DFT results

Bi in I4_1/amd by r2SCAN+rVV10 -> total magnetic moment per atom 0.0 Bohr magnetons per atom